Crystal, System, Theory, Remark, Result
a-InGaZnO₄, "Ga atom (bonded to 4 O; 2.81 Å from the defect) at an O vacancy holding one H (charge -1; as H on metal; the missing O was bonded to 2 In, 1 Ga and 1 Zn; nearest metals In at 1.6 Å, In at 2.0 Å, Zn at 2.2 Å, Ga at 3.3 Å and Ga at 3.4 Å)", HSE06 on r2SCAN geometries, "such values missed their lab check; a learned potential made the glass; metals trap two of the electrons, and in HSE06 such forms are almost never as stable as charge +1", C_Q (e²qQ/h) of ⁷¹Ga 25.0 MHz
a-Ga₂O₃, "Ga atom (neighbours O at 1.83, 1.87 and 1.91 Å; H at 1.54 Å; nearest metal Ga at 3.10 Å; 1.54 Å from the defect) at interstitial H (charge -1; as H on metal; nearest metals Ga at 1.5 Å, Ga at 1.9 Å, Ga at 2.9 Å, Ga at 3.2 Å and Ga at 3.3 Å)", r²SCAN, such values missed their lab check; a learned potential made the glass; usually not the lowest form at this charge, C_Q (e²qQ/h) of ⁷¹Ga 25.6 MHz; asymmetry parameter η of the electric field gradient tensor 0.49